Calculated properties

HSE06 predicts that Be on Si's site next to interstitial F in 4H-SiC (P63mc) (4H polytype, charge 0, spin 1/2, on the hexagonal site of Si, about Cs symmetry, nucleus: C with 4 Si at 1.88 to 1.89 Å, 2.84 Å from the atom with the most spin) has a ¹³C hyperfine tensor eigenvalue with the smallest absolute value of 16.9 MHz, a ¹³C hyperfine tensor eigenvalue with the second-largest absolute value of 17.1 MHz, a principal ¹³C hyperfine coupling constant of largest magnitude of 34.8 MHz and a core contribution to A_iso(¹³C) of -6.05 MHz.